Computed values

* orthorhombic SnCu₂Cs₂S₄ in Fddd: Boltzmann equation in r2SCAN BTE-calculated mean phonon thermal conductivity κ_ph at 300 K using the r²SCAN functional 0.50 W/m-K, κ_L,max/κ_L,min at 300 K (r2SCAN, BTE) 2.63, minimum over directions of the lattice thermal conductivity κ_l at 300 K from r2SCAN Boltzmann transport 0.30 W/m-K